First-principles data

When Ga2InAs2Sb (Cm) is calculated with PET-OMat-S (machine-learned potential), the energy of formation is -0.2 eV per atom.

We ran WC on AuCuO2 (R-3m) and found that its density of states within about 0.2 eV of the Fermi level is 0.471 states/eV per atom and its mean Fermi velocity is 3.339 10⁵ m/s.

We ran GGA-PBE on CsLaZr2O6 (Amm2, orthorhombic) and found that its lowest optical phonon at the zone centre (negative if imaginary) is -33.08 cm⁻¹.

We ran MACE-MPA-0 (machine-learned potential) on TaSiC2 (P3m1, trigonal) and found that its lowest optical phonon at the zone centre (negative if imaginary) is 39.67 cm⁻¹.

When TiW3 (C2/m, monoclinic) (ε_[010] = +2%, uniaxial) is calculated with PET-OMat-S (machine-learned potential), the energy relative to the unstrained cell is 4.150 meV/atom and the uniaxial stress, positive in tension is 4.171 GPa.

When tetragonal zirconia (ε_[110] = +1%, uniaxial) is calculated with PET-OMat-S (machine-learned potential), the energy relative to the unstrained cell is 1.352 meV/atom and the uniaxial stress, positive in tension is 3.782 GPa.

When WTaSiN (Pmm2, orthorhombic) is calculated with revPBE, the volume is 14 Å³ per atom.

We ran GGA-PBE on Ti3W9Al4 (C2, monoclinic) (biaxially strained by +1.6% in the (001) plane) and found that its longest distance from Ti to its first shell of neighbours is 3.204 Å and its strain normal to the (001) plane is -0.831 %.